Simulation summary

diamond cubic Si (Fd-3m), B on Si's site next to interstitial Cu, charge 0, C3v symmetry, local vibrational mode: the only one found about its light atoms
functional: PBEsol at r²SCAN's lattice
remark: further local modes may be missing
harmonic frequency calculated in the 64-atom host supercell with one k-point: 673 cm^-1